DFT results

Crystal & Case & Method & Remark & Adsorption free energy in the harmonic approximation at 200 °C and 10 Pa [eV] & Adsorption free energy in the harmonic approximation at 300 °C and 10 Pa [eV] & Adsorption free energy in the harmonic approximation at 400 °C and 10 Pa [eV] \\
\hline
Cu(hfac)2 adsorbed on Al/Cu-terminated θ-CuAl2(101) & hfac: hexafluoroacetylacetonate & r²SCAN+rVV10//rev-vdW-DF2 & the same calculation in rev-vdW-DF2 missed its lab check on binding energies; a bond is so stretched that an adsorbate may be little more than its pieces; some starts fell apart, so it may be short-lived & -2.69 & -2.40 & -2.11 \\
AlF(N(CH$_{3}$)$_{2}$)2 adsorbed on the mixed Al–Ru termination of RuAl(110) & - & RPBE//rev-vdW-DF2 & the same calculation in rev-vdW-DF2 missed its lab check on binding energies & 0.37 & 0.68 & 1.00 \\